First-principles data

At the r²SCAN with semicore states level, an In atom (bonded to 6 O at 2.08 to 2.31 Å) in amorphous In-Ga-Zn-O (In:Ga:Zn = 1:3:6) (no defects, quench #2) (remark: such values missed their lab check, which had only other elements; a learned potential made the glass) shows an indium-115 quadrupolar coupling C_Q of 193 MHz.

According to harmonic transition-state theory on RPBE//rev-vdW-DF2, the reaction Cu(acac)2* → Cu(acac)* + acac* on Al-terminated θ-CuAl2(001) precovered with 10.9 O per nm² (1.83 nm² cell, acac: acetylacetonate) (remark: the surface itself rearranges; the layer rearranges into a lower form than its reference; an adsorbed state may be short-lived; it may split as it lands; the layer has a lower arrangement that the search missed; counts from the reactant's rearranged layer; the top may be too high, as its layer is in a higher form than the reactant's; only an estimate, as no saddle converged; further bonds break past the saddle) has a lg(k_fwd/s⁻¹) at 200 °C of -0.2, a lg(k_fwd/s⁻¹) at 300 °C of 1.8 and a lg(k_fwd/s⁻¹) at 400 °C of 3.2.

At the optB88-vdW//rev-vdW-DF2 level, loss of one H atom from adsorbed CH₂CH to the surface, forming CH₂C* and H*, on Al-terminated Al₃Ta(110) (remark: not checked against measurements) shows a reaction energy at infinite separation of the adsorbed species of 0.37 eV.

According to DD-PBE0 on HSE06 geometries, an arsenic substitutional on oxygen in wurtzite ZnO [P6₃mc, #186] (charge 0, spin 1/2, about Cs symmetry, nucleus: O with 4 Zn at 1.96 to 1.98 Å, 3.3 Å from the atom with the most spin, mean of 2 alike) has a ¹⁷O hyperfine coupling (A_xx + A_yy + A_zz)/3 of -10.8 MHz, a uniaxial hyperfine constant b of the oxygen-17 nucleus (A∥ = a + 2b) of -4.39 MHz, a ¹⁷O nuclear quadrupole coupling e²Qq/h of -0.96 MHz and a spin-up minus spin-down electron count in the atom's Voronoi cell of 0.026 electrons.